Computed values

As measured, LiGeSe2 (triclinic) has a density of 4.255 g/cm³ (calculated from lattice parameters, X-ray). At the r2SCAN meta-GGA level, LiGeSe2 (P-1) shows a mass density of 4.14 g/cm3, a ΔE vs. competing phases of -3 meV per atom and an atomisation energy per atom of 3.37 eV per atom.
As measured, F2O4Pb2S (C2/c) has a density of 6.96 g/cm³ (grandreefite, single crystal, calculated from X-ray cell). According to r2SCAN+rVV10, F2O4Pb2S (C2/c, monoclinic) has a mass density of 7.11 g/cm3, a ΔE vs. competing phases of -2 meV per atom and an atomisation energy per atom of 4.45 eV per atom.
At the r2SCAN meta-GGA level, N8Sc5Ti3 (R-3m, rhombohedral) shows a mass density of 4.73 g/cm3, a ΔE vs. competing phases of 4 meV per atom, an atomisation energy per atom of 6.62 eV per atom and a N(EF) of 0.27 per eV per atom.
At the r2SCAN meta-GGA level, C3Hf4O (Cmmm, orthorhombic) shows a mass density of 12.94 g/cm3, a ΔE vs. competing phases of 25 meV per atom, an atomisation energy per atom of 7.98 eV per atom and a N(EF) of 0.20 per eV per atom.
As measured, O2Si (hexagonal) has a density of 2650 kg/m³ (298 K). As measured, O2Si (phase not stated) has a cohesive energy of 1861.3 kJ/mol (atomization enthalpy from thermochemical formation enthalpies). According to r2SCAN meta-GGA, O2Si (I-42d, tetragonal) has a mass density of 2.23 g/cm3, a ΔE vs. competing phases of 6 meV per atom and an atomisation energy per atom of 6.47 eV per atom.
As measured, Ni2Si (Pnma) has a density of 7.4 g/cm³ (300 K). At the r2SCAN meta-GGA level, δ-Ni2Si shows a mass density of 7.56 g/cm3, a ΔE vs. competing phases of -44 meV per atom, an atomisation energy per atom of 5.19 eV per atom and a N(EF) of 0.47 per eV per atom.
At the r2SCAN meta-GGA level, CdMg2Se3 (Cc, monoclinic) shows a mass density of 4.07 g/cm3, a ΔE vs. competing phases of 4 meV per atom and an atomisation energy per atom of 3.24 eV per atom.
According to r2SCAN meta-GGA, N6YZr5 (P-3m1, trigonal) has a mass density of 7.02 g/cm3, a ΔE vs. competing phases of 15 meV per atom, an atomisation energy per atom of 7.05 eV per atom and a N(EF) of 0.28 per eV per atom.